Simulation summary

HSE06 gives TaSbO5 (Cmmm) (at 20 GPa) a calculated smallest direct gap of 2.643 eV.